1. OH-terminated α-cristobalite SiO2(101) with 4.9 single Si-OH groups per nm², band of the O-H stretch of OH bonded to Hf and Si (one mode per cell) at the reacting site after the step Hf-O-H* + SiH(NMe2)3 → Hf-O-SiH(NMe2)2* + HNMe2 (earlier: HfCl4 binds at O-H and loses Cl as HCl, then H2O replaces the grafted group's Cl with OH, releasing HCl (three times)), slab model with a cell area of 1.6 nm²: rev-vdW-DF2 (remark: such values missed their lab check in r2SCAN+rVV10; the product may have lower forms) harmonic wavenumber 3571 cm-1